scheelite lutetium niobate in I41/a, (001) plane strained biaxially by +1% | r2SCAN (remark: without LO-TO splitting) | maximum zone-center phonon frequency (no LO-TO splitting) 790 cm-1
HOF in P212121, at 2 GPa | r2SCAN+D3(BJ) (remark: without LO-TO splitting) | maximum zone-center phonon frequency (no LO-TO splitting) 3394 cm-1
orthorhombic ZnPb2S3 in Immm | PBEsol (remark: without LO-TO splitting) | maximum zone-center phonon frequency (no LO-TO splitting) 256 cm-1
In2Ga5AlN8 in P3m1 | r2SCAN (remark: without LO-TO splitting) | maximum zone-center phonon frequency (no LO-TO splitting) 791 cm-1
monoclinic ordered K0.5Na0.5AgC2N2 in P2/m, P = 2 GPa | r2SCAN (remark: without LO-TO splitting) | maximum zone-center phonon frequency (no LO-TO splitting) 2213 cm-1
rhombohedral GaBa in R-3m, uniaxial [11-20] strain of -1.5% | r2SCAN (remark: without LO-TO splitting) | maximum zone-center phonon frequency (no LO-TO splitting) 217 cm-1
rhombohedral ZnNaSeH in R-3m | PBEsol (remark: without LO-TO splitting) | maximum zone-center phonon frequency (no LO-TO splitting) 1637 cm-1
Al4As2PSb in I-4 | HSE06 (remark: without LO-TO splitting) | maximum zone-center phonon frequency (no LO-TO splitting) 398 cm-1
Mo2GaC in R-3m, on the lattice of Cr2GaC | r2SCAN (remark: without LO-TO splitting) | maximum zone-center phonon frequency (no LO-TO splitting) 710 cm-1
trigonal ScAcTeO6 in P312, uniaxial [0001] strain of -1% | PBEsol+D3(BJ) (remark: without LO-TO splitting) | maximum zone-center phonon frequency (no LO-TO splitting) 688 cm-1
rhombohedral CdBeMg2S4 in R3m | r2SCAN (remark: without LO-TO splitting) | maximum zone-center phonon frequency (no LO-TO splitting) 628 cm-1
rhombohedral AlInSe3 in R32 | PBEsol (remark: without LO-TO splitting) | maximum zone-center phonon frequency (no LO-TO splitting) 292 cm-1
rhombohedral Ga2RaH6 in R3m | r2SCAN (remark: without LO-TO splitting) | maximum zone-center phonon frequency (no LO-TO splitting) 1822 cm-1
tetragonal ordered Mg0.5Cd0.5SiP2 in I-4, (001) plane strained biaxially by -1.2% | HISS (remark: without LO-TO splitting) | maximum zone-center phonon frequency (no LO-TO splitting) 512 cm-1
BiInSb2Te6 in Cm | r2SCAN+D3(BJ) (remark: without LO-TO splitting) | maximum zone-center phonon frequency (no LO-TO splitting) 168 cm-1
W2VSi6 in C222 | PBEsol (remark: without LO-TO splitting) | maximum zone-center phonon frequency (no LO-TO splitting) 452 cm-1